DFT results

Crystal; System; Functional; Remark; Relative energy ΔE referenced to 0.75 perovskite BaTiO₃ and 0.25 perovskite LaGaO₃ [meV per formula unit]
perovskite BaTiO₃ with 2 Ba replaced by La and 2 Ti by Ga in a supercell of 8 formula units; 1 SQS cell, stress = 0; DFT (LDA); not checked against measurements; 16.0